DFT results

Crystal & Symmetry & Theory & Formation energy [eV per atom] \\
\hline
Co7 Mo4 Ta2 & R3m & PBEsol & -0.16 \\